First-principles data

a BiLuO2(11-20) slab [No. 166] (5.1-Å-thick slab) was studied in DFT (r2SCAN), where its average nearest-neighbor distance equals 2.192 angstrom, its vertical distance between the film's topmost and bottommost nuclei equals 3.135 angstrom and its shortest interatomic contact equals 2.122 angstrom.

a La6Te3SeS2(010) slab [No. 12] (19.3-Å-thick slab) was studied in DFT (PBEsol), where its electron work function equals 2.6 eV.